cobalt (P63/mmc), random substitution of cobalt by silicon, 6.2 per 100 lattice sites, begun with parallel moments; GGA-PBEsol; average local moment magnitude 1.36 μ_B; largest absolute magnetic moment on any atom 1.58 μ_B